First-principles data

PBEsol ΔSCF on r2SCAN+rVV10 geometries gives a surface Ir atom (bonded to 9 Ir, and to C and Mo of the adsorbate; 0.2 Å above the adsorbate-free surface's top heavy atom; one of 2 alike) beside intact adsorbed Mo(CO)6 on bare Ir(111) slab (θ = 0.98 nm⁻²) (remark: its lab check passed, but had no case like this; at best metastable, as a reacted form is lower) an Ir 4f7/2 core-electron binding energy (CEBE) from E_F on a scale anchored to one measured line of 60.78 eV and an Ir 4f7/2 binding energy shift relative to the substrate peak of -0.03 eV.